First-principles data

We ran r²SCAN+rVV10 on a surface Co atom (bonded to 9 Co, and to C of the adsorbate; 0.1 Å above the adsorbate-free surface's top heavy atom; one of 2 alike) beside reacted CoCp2 (split into C10H8Co (on Co) and 2 × H (on Co)) on bare Co(0001) (coverage 1.19 per nm²) (remark: other products may be lower) and found that its shortest Co-Co bond distance is 2.43 Å, its maximum bond distance r$_{max}$(Co–Co) is 2.49 Å and its interatomic distance of the Co-C bond (substrate to adsorbate) is 1.95 Å.